DFT results

MnMoBr6 (R3) by r²SCAN+U+rVV10 → average volume per atom 27.9 Å³/atom
Ir4SbTe7 (R3) by vdW-DF-cx → average volume per atom 22.5 Å³/atom